ordered Sc0.25In0.5Al0.25N (Pmmm, orthorhombic) by DFT (PBE) (remark: doubtful: the cell and its end members may not have kept one structure) => excess enthalpy over a mechanical mixture of Pmmm Sc3AlN4 and Pmmm In3AlN4 50.53 meV per atom